First-principles data

bixbyite scandia, (V_O + N_O) complex; r2SCAN (remark: N_O–v_O(+6) may not be converged); transition level above valence band (+6/+4) -0.03 eV
rock-salt SnAs (space group Fm-3m), (110) surface, ending in half a plane of SnAs over SnAs; r2SCAN; outer atoms move out from slab middle (Sn) -0.26 Å; outer atoms move out from slab middle (As) 0.07 Å